compound; space group; system; functional; remark; formation energy with Fermi level in mid gap [eV]; most stable charge with Fermi level in mid gap [e]; formation energy with Fermi level at valence band top (charge +4) [eV]; formation energy with Fermi level at valence band top (charge +2) [eV]; formation energy with Fermi level at valence band top (charge 0) [eV]; formation energy with Fermi level at valence band top (charge -2) [eV]
ordered Hf0.5Zr0.5O2; No. 4; silicon interstitial, ordered alloy, elemental reference states for all atomic chemical potentials; HSE06 hybrid DFT; "a lower state may be missing; not checked against measurements"; 1.01; 4; -10.48; -2.42; 6.21; 16.01